tetragonal SrTiO$_3$, diffusion of interstitial ruthenium, 4+ charge state, unpaired electrons: 2
functional: RPA+ on r2SCAN's orbitals
remark: The search reached its limit of time before it had tried every likely hop, so a lower path is likelier than usual; The test that the top is a first-order saddle didn't settle; this method missed its lab check
3D migration barrier: 0.52 eV

Mg$_4$ZnO$_5$ [C2/m], vacancy on the oxygen sublattice, Wyckoff position 4i (0.4, 0, 0.1), at the chemical potential limit that most favours the defect
functional: r2SCAN with HSE06 band edges
remark: further charges may be stable
charge-state +2 formation energy (E$_F$ at the VB maximum): -2.84 eV
charge-state +1 formation energy (E$_F$ at the VB maximum): -0.30 eV
charge-state 0 formation energy (E$_F$ at the VB maximum): 2.76 eV

Mo$_2$Se$_3$S [P3m1]
functional: r2SCAN+rVV10
ΔE$_{hull}$: 7 meV atom⁻¹
cohesion energy: 4.67 eV/atom
ρ$_{calc}$: 6.39 g/cm3

(010)-oriented CrSb$_2$ surface [Pnnm], terminated by Sb over Cr
functional: r²SCAN
vacuum work function: 4.68 eV